{"formula": "Ga2Ru", "sg": "Fddd, No. 70", "xc": "PBEsol", "remark": "without LO-TO splitting", "maximum zone-center phonon frequency (no LO-TO splitting) [cm^-1]": 294}
{"formula": "IrAgRb2Cl6", "sg": "I4/m, No. 87", "xc": "r²SCAN", "Hill shear modulus [GPa]": 8.33, "E_VRH [GPa]": 23.15, "c11 [GPa]": 49.96, "c12 [GPa]": 25.19, "c13 [GPa]": 30.77}
{"formula": "In4Pd3Ni", "sg": "Im-3m, No. 229", "xc": "r²SCAN", "density of states within about 0.4 eV of the Fermi energy [states/eV per atom]": 0.365, "maximum zone-centre vibrational frequency of the computational cell [cm^-1]": 186.0, "excess enthalpy over a mechanical mixture of Pm-3m PdIn and Pm-3m NiIn [meV/atom]": 20.92}
{"formula": "Ag2CuSi", "sg": "P4/mmm", "xc": "r²SCAN", "(ρλ)_ab [10⁻¹⁶ Ω m²]": 8.243, "ρ_0λ along c [10⁻¹⁶ Ω m²]": 11.00}